Simulation summary

crystal & case & functional & remark & bond length Ru-H [Å] & shortest bond length Ru-Ru [Å] & longest bond length Ru-Ru [Å] \\
\hline
uncovered (0001) face of ruthenium & surface Ru atom (bonded to H and 9 Ru; level with the adsorbate-free surface's top heavy atom; one of 2 alike) beside reacted SiH2(NMe2)2 (split into C4H13N2Si (on Ru) and H (on Ru)), θ = 0.99 nm⁻² & r2SCAN+rVV10 & other products may be lower & 1.92 & 2.57 & 2.73 \\